DFT results

| formula | system | theory | remark | result |
|---|---|---|---|---|
| decomposition of surface-bound SiH2I2 to surface-bound SiHI2 and hydrogen adatom on Mo(111) | - | optB88-vdW//rev-vdW-DF2 | the same calculation in rev-vdW-DF2 missed its lab check; the path may rise further; it probably has a faster way to split; only an estimate, as no saddle converged | activation barrier from the adsorbed reactant 0.53 eV; energy of the transition state relative to the gas-phase reactant -0.81 eV |
| the reaction Ru(Me-amd)* → Ru* + Me-amd* on Ru(10-11) | Me-amd: N,N'-dimethylacetamidinate | optB88-vdW//rev-vdW-DF2 | the same calculation in rev-vdW-DF2 missed its lab check | activation barrier from the adsorbed reactant 0.33 eV |